Simulation summary

## Fe₂GeO₄ (space group No. 88), at 300 K
r2SCAN+U results
phonon thermal conductivity (κph): 13 W/(m K)
lattice thermal conductivity κl in the absence of isotopic disorder: 14 W/(m K)
lattice thermal conductivity of a polycrystal with 100 nm grains: 8.5 W/(m K)
lattice component of thermal diffusivity: 4.5 mm²/s
constant-volume heat capacity: 2.99 MJ/(m³ K)
heat-capacity-weighted anharmonic linewidth-to-frequency ratio in percent: 1.7

## HfTi₂Ni₃PdAs₄ (space group No. 6)
r2SCAN + SOC results
remark: The undoped crystal's own electrons and holes change the coefficient by 10 μV/K or more up to 10²⁰ per cm³ at 300 K, up to 10²¹ at 600 K and up to 10²¹ at 900 K, and the second set's often at heavier doping and lower temperature too. Those values, of which some even have their sign reversed, hang on the overlap, and on giving electrons and holes the same relaxation time. r2SCAN can close a real gap. HSE06 gives these bands no gap
conductivity-to-relaxation-time ratio (undoped, most conductive direction, 300 K): 24 ×10¹⁸ per Ω m s
conductivity-to-relaxation-time ratio (undoped, most conductive direction, 600 K): 32 ×10¹⁸ per Ω m s
conductivity-to-relaxation-time ratio (undoped, most conductive direction, 900 K): 41 ×10¹⁸ per Ω m s
undoped σ/τ along the second-best conducting axis at 300 K: 9.7 ×10¹⁸ per Ω m s
undoped σ/τ along the second-best conducting axis at 600 K: 14 ×10¹⁸ per Ω m s
undoped σ/τ along the second-best conducting axis at 900 K: 18 ×10¹⁸ per Ω m s

## MnScO3 (space group P63cm)
r2SCAN+U results
percent change in lattice parameter a per 1% change in volume: 0.39
percent c-axis strain at 1% volumetric strain: 0.23

## Ba₆ZrO₈ (space group No. 225)
r²SCAN results
phonon free energy at 50 K: 38 meV atom⁻¹
phonon free energy at 100 K: 35 meV atom⁻¹
phonon free energy at 200 K: 17 meV atom⁻¹
phonon free energy at 298 K: -11 meV atom⁻¹
phonon free energy at 600 K: -137 meV atom⁻¹
phonon free energy at 1000 K: -363 meV atom⁻¹

## CuCrTeO₆ (space group No. 102)
r²SCAN results
root-mean-square displacement of Cu along one axis at 298 K: 0.061 Å
root-mean-square displacement of Cr along one axis at 298 K: 0.058 Å
root-mean-square displacement of Te along one axis at 298 K: 0.052 Å
root-mean-square displacement of O along one axis at 298 K: 0.079 Å

## Bi2InS4Cl (space group C2/m)
r2SCAN+rVV10 results
mean phonon frequency ⟨ω⟩ for Bi atoms: 72 cm-1
mean phonon frequency ⟨ω⟩ for In atoms: 116 cm-1
mean phonon frequency ⟨ω⟩ for S atoms: 234 cm-1
mean phonon frequency ⟨ω⟩ for Cl atoms: 126 cm-1

## KTlBr₄ (space group No. 52)
r2SCAN+rVV10 results
average on-site harmonic force constant for potassium: 25 N/m
average on-site harmonic force constant for thallium: 147 N/m
average on-site harmonic force constant for bromine: 56 N/m

## Ba₂TeS (space group No. 166), at 300 K
r2SCAN+rVV10 results
3rd-order/2nd-order force ratio in percent for thermal displacements with classical statistics: 20
4ph percentage of the scattering rate of heat-carrying modes: 9
Wigner coherence term as a percentage of total κL: 2